DFT results

With DFT-r2SCAN, we obtain for phosphorus on the germanium site in GeSi4C (space group P3m1, trigonal) (1 in 4) a mean density of states in a window of roughly ±0.4 eV centred on E_F of 0.136 states/eV per atom.